Crystal  Symmetry  Method  Computed energy gap [eV]
cesium metaarsenite  Ama2, orthorhombic  GW (G0W0@r2SCAN)  6.0
FeRh<sub>2</sub>Ge  I4/mmm, tetragonal  r²SCAN  0.0
HF<sub>4</sub>N  P2<sub>1</sub>, monoclinic  DD-r2SCANH  13.9
Ga<sub>3</sub>Si<sub>5</sub>P<sub>2</sub>  R3m, rhombohedral  r²SCAN  0.0